{"formula": "monoclinic Y₄SiAsS₂", "sg": "P2/m", "case": "In_Si defect, 1 in 4", "xc": "DFT-r2SCAN", "energy of substitution [eV]": 1.70}
{"formula": "tetragonal SnGe", "sg": "P-4m2", "case": "Mn_Sn defect (site 1 of 2), 1 in 16", "xc": "LAK", "remark": "doubtful: it includes the strain energy of another functional's geometry", "energy of substitution [eV]": 0.90}
{"formula": "α-NbPd₃", "case": "Ca_Nb defect, 1 in 9", "xc": "DFT-r2SCAN", "energy of substitution [eV]": -0.32}
{"formula": "hexagonal FrMnCl₃", "sg": "P6₃/mmc", "case": "Bi_Mn defect, 1 in 6", "xc": "DFT-HSE06", "remark": "doubtful: it includes the strain energy of another functional's geometry", "energy of substitution [eV]": 4.06}
{"formula": "tetragonal NbRu₃", "sg": "I4/mmm", "case": "Mn_Ru defect (site 2 of 2), 1 in 24", "xc": "DFT-PBEsol", "energy of substitution [eV]": 0.28}
{"formula": "Pb3Sn2HgTe6", "sg": "Pm", "case": "Ga substituting for Pb (site 2 of 3), 1 in 6", "xc": "DFT-r2SCAN", "energy of substitution [eV]": 0.89}
{"formula": "defect chalcopyrite CdAl2Se4", "sg": "I-4", "case": "Ga substituting for Al (site 1 of 2), 1 in 10", "xc": "r2SCAN+rVV10", "remark": "doubtful: it includes the strain energy of another functional's geometry", "energy of substitution [eV]": 0.81}
{"formula": "tetragonal BaTiO3", "sg": "P4mm", "case": "Sc substituting for Ba, 1 in 8", "xc": "DFT-r2SCAN", "energy of substitution [eV]": 0.67}